First-principles data

one-shot HSE06 on r²SCAN+rVV10 orbitals and geometries run on vacuum-separated ZrO2 (-101) slab containing 8 cation layers and constructed from the monoclinic structure (space group P21/c), 35 Å² surface cell, 3 H2O added to each of the top and bottom faces (remark: not checked against measurements) finished: ΔE vs. bulk m-phase (P21/c) and free H2O at 0 K = -58.1 meV per cation
one-shot HSE06 on r²SCAN+rVV10 orbitals and geometries run on vacuum-separated Hf0.5Zr0.5O2 (100) slab containing 6 cation layers and constructed from the monoclinic structure (space group P21/c), alternating Hf/Zr layers, coverage of 3 H2O per 27 Å² surface cell on each side (remark: not checked against measurements) finished: ΔE vs. bulk m-phase (P21/c) and free H2O at 0 K = -69.7 meV per cation